Q: What does LAK give for TaAu2Cu (P4/mmm, tetragonal)?
A: The calculated electronic band gap is 0.00 eV.

Task: estimate the r2SCAN0 result for Ba2HgAs2 (Cmc21, orthorhombic).
Answer: calculated electronic band gap 1.31 eV

Task: estimate the OFR2 result for Ge7Si2C3 (Cm, monoclinic).
Answer: calculated electronic band gap 0.00 eV

Task: estimate the HSE06 hybrid DFT result for In4AlN5 (Cm) (-0.5% biaxial strain in the (001) plane).
Answer: calculated electronic band gap 1.11 eV

Q: What does GLLB-SC give for BaZrO3 (P21/m, monoclinic)?
A: The calculated electronic band gap is 7.66 eV.
In experiments on BaZrO3 (cubic perovskite, Pm-3m), the band gap is 5.3 eV.

Task: estimate the HSE06+D3(BJ) result for stibnite (Sb2S3) (under biaxial strain of -0.75% in the (100) plane).
Answer: calculated electronic band gap 1.82 eV
In the lab, unstrained Sb2S3 (stibnite, Pnma) shows a band gap of 1.72 eV.

Q: What does HSE06 hybrid DFT give for HfMo5 (Cmmm, orthorhombic) (at the lattice parameters of TiMo5)?
A: The calculated electronic band gap is 0.00 eV.

Task: estimate the SCAN result for CoPdAs (P4/nmm, tetragonal).
Answer: calculated electronic band gap 0.00 eV

Q: What does PBEsol+SOC give for Fe4CoPd2Ni (P4/mmm, tetragonal)?
A: The calculated electronic band gap is 0.00 eV.

Q: What does r2SCANh give for K2SrZn2Se3S (P1, triclinic) (41% unlike-species pairs, P1 ordering)?
A: The calculated electronic band gap is 2.75 eV.

Q: What does DFT (PBEsol) give for RbCoBiCl6 (P312, trigonal) (antiferromagnetic order between adjacent (0001) planes) (remark: doubtful: so small a gap may close between the k-points)?
A: The calculated electronic band gap is 0.06 eV.

Task: estimate the r2SCAN+rVV10 result for LuGeTeO6 (P312, trigonal) (at the lattice parameters of LaGeTeO6).
Answer: calculated electronic band gap 0.00 eV

Task: estimate the DFT (PBEsol) result for VRuMn2 (P4/mmm, tetragonal) (remark: not the ground state).
Answer: calculated electronic band gap 0.00 eV

Q: What does r2SCAN meta-GGA give for Cu5AuSn2 (Amm2, orthorhombic) (-2.25% (001) biaxial strain, out-of-plane dimension fixed)?
A: The calculated electronic band gap is 0.00 eV.

Q: What does HSE06 hybrid DFT give for NiMgAs (F-43m, cubic)?
A: The calculated electronic band gap is 0.00 eV.

Task: estimate the DFT-LDA result for Sr2HfNiO6 (P4/mmm, tetragonal) (under biaxial strain of -2.25% in the (110) plane).
Answer: calculated electronic band gap 0.00 eV